First-principles data

Be2AsI (C2/m)
functional: r2SCAN+rVV10
volumetric mass density: 4.06 g cm⁻³
E_coh: 3.35 eV per atom

NaBiF4 (P4/mmm)
functional: HSE06
calculated minimum direct band gap: 6.51 eV
volumetric mass density: 5.91 g cm⁻³
formation energy ΔE_cp relative to the most competing phases: -21 meV/atom

FeAl3O6 (R3)
functional: HSE06
magnetic moment: 0.00 Bohr magnetons per atom

Rb2Ba4Si2O9 (C2/m)
functional: r2SCAN
magnetic moment: 0.00 Bohr magnetons per atom

LaVO4 (Cmcm)
functional: r2SCAN
magnetic moment: 0.00 Bohr magnetons per atom

Nb2S2F (C2/m), no spin
functional: PBE
formation enthalpy: -1.44 eV per atom

Cu2SO4 (Fddd)
functional: r2SCAN+rVV10
volumetric mass density: 4.36 g cm⁻³
formation energy ΔE_cp relative to the most competing phases: 86 meV/atom
E_coh: 4.25 eV per atom
measured: density 3.605 g/cm³

KCN (R-3m)
functional: HSE06
atomic volume: 20.0 Å^3/atom